Computed values

With LDA on r2SCAN+rVV10 geometries, we obtain for a polar o-phase (Pca21) Hf₀.₅Zr₀.₅O₂ (001) film with 6 layers of metal ions and vacuum on both sides (polar axis c, Hf and Zr in alternate planes, 1×2 cell, with 2 × (OH⁻ added on the positive face and H⁺ added on the negative face), doped with 1 La for Hf and 1 interstitial H per 53 Å² cell, dopants in the outermost cation layer at the polarization's positive face) (remark: not checked against measurements; sensitive to the arrangement of H) a change in the vacuum level difference across the slab relative to the undoped slab (positively polarised face minus negatively polarised face) of -0.56 eV. Calculations on a polar o-phase (Pca21) HfO₂ (001) film with 6 layers of metal ions and vacuum on both sides (polar c axis, 1×2 cell, 2 OH⁻ on the P+ face and 2 H⁺ on the P− face, 2 La_Hf + 1 V_O per 52 Å² cell, La in the outermost cation layer of the P+ face) with r2SCAN+rVV10 (remark: not checked against measurements; sensitive to the arrangement of H) yield a change in the vacuum level difference across the slab relative to the undoped slab (positively polarised face minus negatively polarised face) of -0.35 eV. Calculations on a polar o-phase (Pca21) HfO₂ (001) film with 6 layers of metal ions and vacuum on both sides (polar axis c, 1×2 cell, with 2 × (OH⁻ added on the positive face and H⁺ added on the negative face), doped with 1 Al for Hf and 1 interstitial H per 52 Å² cell, dopants in the outermost cation layer at the polarization's negative face) with PBEsol on r2SCAN+rVV10 geometries (remark: not checked against measurements; sensitive to the arrangement of H) yield a change in the vacuum level difference across the slab relative to the undoped slab (positively polarised face minus negatively polarised face) of -1.13 eV.